Simulation summary

DFT-r2SCAN gives orthorhombic Ca₃Rh₄Sb₄ in Immm an ε1 at 633 nm of 3.1 and an imaginary permittivity ε″ at 633 nm of 14.
r2SCAN+rVV10 predicts that orthorhombic KCuZrTe₂Se in Cmcm has an ε1 at 633 nm of 13 and an imaginary permittivity ε″ at 633 nm of 10.
DFT-r2SCAN predicts that hexagonal Ti₄InC₂Sb in P6̄m2 has an ε1 at 633 nm of -3.0 and an imaginary permittivity ε″ at 633 nm of 18.
DFT-r2SCAN gives Ca2Sc4Bi3O2 in I4/mmm an ε1 at 633 nm of 7.6 and an imaginary permittivity ε″ at 633 nm of 4.6.
DFT-r2SCAN gives monoclinic NiPtSi₂ in P2₁/m an ε1 at 633 nm of 6.6 and an imaginary permittivity ε″ at 633 nm of 16.
DFT-r2SCAN predicts that tetragonal EuCo₂P₂ in I4/mmm has an ε1 at 633 nm of 0.76 and an imaginary permittivity ε″ at 633 nm of 11.
DFT-r2SCAN gives hexagonal YScZn₂Sn₂ in P6₃/mmc an ε1 at 633 nm of 3.0 and an imaginary permittivity ε″ at 633 nm of 23.
DFT-r2SCAN predicts that SnSbO4 in I41md has an ε1 at 633 nm of 4.4 and an imaginary permittivity ε″ at 633 nm of 5.5.
DFT-r2SCAN predicts that orthorhombic Pd₆Cu₅As in Immm has an ε1 at 633 nm of -8.1 and an imaginary permittivity ε″ at 633 nm of 18.
DFT-r2SCAN predicts that cubic Hf₆AuSn in Pm3̄ has an ε1 at 633 nm of -14 and an imaginary permittivity ε″ at 633 nm of 25.
DFT-r2SCAN predicts that rhombohedral Sr₂MgAl₃ in R3̄m has an ε1 at 633 nm of -8.1 and an imaginary permittivity ε″ at 633 nm of 16.
r2SCAN+rVV10 gives monoclinic Ba₄GeSI₂ in P2/m an ε1 at 633 nm of 5.5 and an imaginary permittivity ε″ at 633 nm of 3.3.
DFT-r2SCAN gives rhombohedral MnSbS₂ in R3̄m an ε1 at 633 nm of -2.2 and an imaginary permittivity ε″ at 633 nm of 11.
DFT-r2SCAN predicts that monoclinic Sr₃Pd₂As₄ in C2/m has an ε1 at 633 nm of 10 and an imaginary permittivity ε″ at 633 nm of 14.
DFT-r2SCAN gives Mg3In2 in R-3m an ε1 at 633 nm of -29 and an imaginary permittivity ε″ at 633 nm of 18.
DFT-r2SCAN gives orthorhombic Ca₃Pd₃Zn₂ in Cmcm an ε1 at 633 nm of -8.9 and an imaginary permittivity ε″ at 633 nm of 11.